First-principles data

| formula | system | functional | remark | thermochemical threshold energy at 0 K [eV] |
|---|---|---|---|---|
| gas-phase dissociative electron attachment e⁻ + n-C3F7OCF=CF2 → n-C3F7 + CF2CFO⁻ | parent molecule: perfluoro(propyl vinyl ether) | r2SCAN-D4//ωB97X-D3(BJ) | not checked against measurements | -0.15 |
| electron-attachment-induced cleavage of vapor-phase BClI into neutral BI and the atomic chlorine anion | - | PBE0-D3(BJ)//ωB97X-D3(BJ) | not checked against measurements | 0.48 |
| e + Al(SiH3)2 → SiH3 + Al(SiH3)+ + 2e (dissociative ionization, gas phase) | - | r2SCAN-D4//ωB97X-D3(BJ) | not checked against measurements | 9.10 |
| O-atom loss on electron ionization of gaseous CO(OH)2 (products: C(OH)2⁺ + O + 2 e⁻) | parent molecule: carbonic acid | B2GP-PLYP-D3(BJ)//ωB97X-D3(BJ) | this method's mean absolute error is over its lab check's limit | 15.59 |
| gas-phase dissociative electron attachment e⁻ + Se(NMe2)(OH) → Se(OH) + NMe2⁻ | - | B2GP-PLYP-D3(BJ)//ωB97X-D3(BJ) | not checked against measurements | 1.79 |
| loss of neutral SH on electron ionization of gas-phase Zn(SH) to leave Zn⁺ and 2 free electrons | - | PBE0-D3(BJ)//ωB97X-D3(BJ) | not checked against measurements | 10.62 |
| gas-phase dissociative ionization e⁻ + Hf(CH2Ph)Cl3 → Hf(CH2Ph)Cl2⁺ (rearranged) + Cl + 2 e⁻ | - | B2GP-PLYP-D3(BJ)//ωB97X-D3(BJ) | not checked against measurements | 10.70 |
| electron-impact ion-pair formation from gas-phase SnF(NH2) giving Sn(NH2)⁺ and F⁻ | - | PBE0-D3(BJ)//ωB97X-D3(BJ) | not checked against measurements | 8.51 |
| gas-phase ion-pair formation e⁻ + AlMe2(NMe2) → AlMe2⁺ + NMe2⁻ + e⁻ | - | CCSD(T)//ωB97X-D3(BJ) | not checked against measurements | 9.81 |
| the gas-phase dissociative ionization e⁻ + AlH2I → AlH2 + I⁺ + 2 e⁻ | - | ωB97M-V//ωB97X-D3(BJ) | not checked against measurements | 13.93 |
| the gas-phase dissociative ionization e⁻ + H2NCH2CH2NH2 → NH2CHCH2NH2⁺ + H + 2 e⁻ | parent molecule: ethylenediamine | B2GP-PLYP-D3(BJ)//ωB97X-D3(BJ) | this method's mean absolute error is over its lab check's limit | 9.14 |
| gas-phase dissociative electron attachment e⁻ + GeH3(NEtMe) → GeH2(NEtMe)⁻ + H | - | PBE0-D3(BJ)//ωB97X-D3(BJ) | not checked against measurements | 1.75 |
| gas-phase reaction e + PbCl2 → PbCl + Cl⁺ + 2e | - | r2SCAN-D4//ωB97X-D3(BJ) | not checked against measurements | 16.48 |
| electron-attachment-induced cleavage of vapor-phase SiBr4 into neutral SiBr3 and the atomic bromine anion | - | B2GP-PLYP-D3(BJ)//ωB97X-D3(BJ) | not checked against measurements | 0.48 |
| gas-phase DEA channel CH2FCF2 + e⁻ → CF2⁻ + CH2F | parent molecule: 1,1,2-trifluoroethyl radical | PBE0-D3(BJ)//ωB97X-D3(BJ) | not checked against measurements | 2.30 |
| gas-phase DEA channel TiF(OH)3 + e⁻ → TiF(OH)2⁻ + OH | - | ωB97M-V//ωB97X-D3(BJ) | not checked against measurements | 3.96 |
| the gas-phase ion-pair formation e⁻ + BMe2(O2CH) → BMe(O2CH)⁺ + CH3⁻ + e⁻ | - | CCSD(T)//ωB97X-D3(BJ) | not checked against measurements | 10.55 |
| the gas-phase dissociative ionization e⁻ + SiI2 → SiI + I⁺ + 2 e⁻ | - | B2GP-PLYP-D3(BJ)//ωB97X-D3(BJ) | not checked against measurements | 13.10 |
| gas-phase dissociative electron attachment e⁻ + Al(MeCp)Me → AlMe + MeCp⁻ | - | CCSD(T)//ωB97X-D3(BJ) | not checked against measurements | 0.25 |
| gas-phase dissociative electron attachment e⁻ + FeCp(SiH3)(CO)2 → FeCp(SiH3)(CO)⁻ + CO | - | B2GP-PLYP-D3(BJ)//ωB97X-D3(BJ) | not checked against measurements; the double hybrid and the other functionals disagree; spin-contaminated | 1.89 |
| gas-phase dissociative ionization e⁻ + SnMe2(NMe2) → SnMe2⁺ + NMe2 + 2 e⁻ | - | r2SCAN-D4//ωB97X-D3(BJ) | not checked against measurements | 9.13 |
| the gas-phase dissociative ionization e⁻ + BMe2(NHMe) → BMe2 + NHMe⁺ (rearranged) + 2 e⁻ | - | CCSD(T)//ωB97X-D3(BJ) | not checked against measurements | 11.56 |
| Co(CO)(NO)⁻ + CO⁺ ion-pair channel of gas-phase Co(CO)2(NO) under electron impact | - | r2SCAN-D4//ωB97X-D3(BJ) | not checked against measurements | 14.18 |
| gas-phase ion-pair formation e⁻ + RuCp(SiH3)(CO)2 → RuCp(CO)2⁺ + SiH3⁻ + e⁻ | - | B2GP-PLYP-D3(BJ)//ωB97X-D3(BJ) | not checked against measurements | 9.00 |
| gas-phase dissociative electron attachment e⁻ + SiHMe(OEt) → SiH(OEt) + CH3⁻ | - | r2SCAN-D4//ωB97X-D3(BJ) | not checked against measurements | 2.49 |
| the gas-phase dissociative ionization e⁻ + GaCl3(PH3) → GaCl2(PH3) + Cl⁺ + 2 e⁻ | - | PBE0-D3(BJ)//ωB97X-D3(BJ) | not checked against measurements | 17.25 |
| the gas-phase dissociative ionization e⁻ + HfCp(OMe) → HfCp⁺ + OCH3 + 2 e⁻ | - | ωB97M-V//ωB97X-D3(BJ) | not checked against measurements; spin-contaminated; a ground state's spin is unsure | 11.23 |
| gas-phase dissociative ionization e⁻ + WCl5(OiPr) → WCl5 + OiPr⁺ (rearranged) + 2 e⁻ | - | r2SCAN-D4//ωB97X-D3(BJ) | not checked against measurements | 8.77 |
| the gas-phase dissociative ionization e⁻ + MgMe(OH) → MgMe⁺ + OH + 2 e⁻ | - | B2GP-PLYP-D3(BJ)//ωB97X-D3(BJ) | not checked against measurements | 11.31 |
| gas-phase dissociative ionization e⁻ + EtSH → CH2SH + CH3⁺ + 2 e⁻ | parent molecule: ethanethiol | CCSD(T)//ωB97X-D3(BJ) | not checked against measurements | 13.33 |
| gas-phase ion-pair formation e⁻ + SnMeF3 → SnMeF2⁺ + F⁻ + e⁻ | - | ωB97M-V//ωB97X-D3(BJ) | not checked against measurements | 9.87 |
| dissociative electron attachment to gas-phase As2H4 yielding AsH2AsH⁻ + H | parent molecule: diarsane | r2SCAN-D4//ωB97X-D3(BJ) | not checked against measurements | 1.51 |